| formula | space group | system | method | remark | result |
|---|---|---|---|---|---|
| an intermediate of the gas-phase reaction Hf(CH3O)3Cp + Si(OH)3(Si(OH)3) → Hf(Si(OH)3)(CH3O)2Cp + Si(OH)3(OCH3) | - | singlet, whose only reacting bonds are the old Hf-O and the new Si-O; second reactant: a molecular model of an oxygen vacancy, which is an Si-Si bond; surface modeled: silica | ωB97X-D3(BJ) | - | d(Hf–O) for the bond broken by the reaction 2.38 Å; Hf-O Mayer bond order (bond broken by the reaction) 0.27; length of the Si-Si bond cleaved in the reaction 3.57 Å; Mayer BO for the Si-Si bond that undergoes cleavage 0.00; Hf-Si bond distance (bond that forms during the reaction) 3.55 Å; Mayer bond order of the Hf–Si bond formed in the reaction 0.08 |
| o-hafnium oxide | Pca2_1 | C dopant on an O site, 3-coordinate O site, mean O–Hf bond length 2.10 Å, spin-only moments 1 μB (charge +1) and 0 μB (charge 0), charge +1 in a higher-lying local minimum | HSE06 | such values missed their lab check | emission FWHM at 0 K for electron capture in charge state +1 0.49 eV; 0 K emission peak width (FWHM) for capture of a VBM hole by the 0 charge state 0.51 eV |
| ordered Hf0.5Zr0.5O2 | Pc | F dopant on an O site neighboring an Y dopant on a Hf site, polar orthorhombic phase, Hf and Zr in alternate (001) planes, charge +1, spin 1/2, on the O site with 2 Hf and 1 Zr at a mean 2.11 Å, about C1 symmetry, nucleus: Zr with 7 O at 2.09 to 2.26 Å, 2.12 Å from the atom with the most spin | PBEsol on HSE06 geometries | a lower, rearranged state exists; the isotropic part is numerically unsure by about 3 MHz; the isotropic part lacks core polarization | ⁹¹Zr isotropic hyperfine coupling constant 7.97 MHz |
| alpha-quartz SiO2 | P3221 | Hf on Si's site next to interstitial Cu, charge +1, atom: O with 1 Si at 1.63 Å, 1 Hf at 1.97 Å and 1 Cu at 2.05 Å, 2.0 Å from the defect | HSE06 ΔSCF on r²SCAN geometries | such values missed their lab check | change in oxygen 1s binding energy from its perfect-crystal value 0.67 eV |
| Ga vacancy (V_Ga) near the Al2O3/Ga-terminated GaAs(001) interface | - | site 3.2 Å inside GaAs from interface 1, where the upper (001) face of GaAs, terminated by cations, meets Al2O3, with 4 As nearest neighbours | r2SCAN | one site in one model; includes a wider rearrangement of the stack; the defect moves or rebonds away from this site; not converged with the cell's size; the same calculation in HSE06 missed its lab check | Hubbard U of the defect level, U_eff, with q = +2 as the middle charge state -0.15 eV; Hubbard U of the defect level, U_eff, with q = +1 as the middle charge state 0.95 eV; Hubbard U of the defect level, U_eff, with q = 0 as the middle charge state -0.19 eV |
| a-Ga2O3 | - | Ga atom (neighbours O at 1.88, 1.94, 1.96 and 2.11 Å; H at 1.59 Å; nearest metal Ga at 2.88 Å; 1.59 Å from the defect) at an O vacancy holding one H (charge -1; as H on metal; the missing O was bonded to 3 Ga; nearest metals Ga at 1.5 Å, Ga at 1.7 Å, Ga at 2.0 Å, Ga at 3.1 Å and Ga at 3.3 Å) | r2SCAN | not checked against measurements; a learned potential made the glass; metals trap two of the electrons; without the cell's charged background, about 0.2 eV higher per unit of positive charge; with the core hole its sign may differ | initial-state contribution to the Ga 1s binding energy shift from the average over Ga atoms in the defect-free film -0.08 eV; defect-induced initial-state shift in the Ga 1s binding energy of the same atom -0.20 eV |
| gas-phase silylation Ru(acac)2(CO)2 + SiH2Cl2 → Ru(SiHCl2)(acac)(CO)2 + Hacac | - | Hacac: acetylacetone (enol), acac: acetylacetonate | ωB97X-D3(BJ) | - | activation entropy at 298 K and 1 bar relative to the separated reactants on the singlet surface -180.2 J/(mol K); ΔZPE‡ (singlet, relative to separated reactants) -5.0 kJ mol⁻¹ |
| monoclinic zirconia | - | Nb dopant on a Zr site neighboring F in an interstitial position, charge -1, spin 1/2, about C1 symmetry, nucleus: Zr with 7 O at 2.06 to 2.24 Å, 3.42 Å from the atom with the most spin | r²SCAN on HSE06 geometries | - | net spin within the atom's Voronoi cell 0.009 electrons |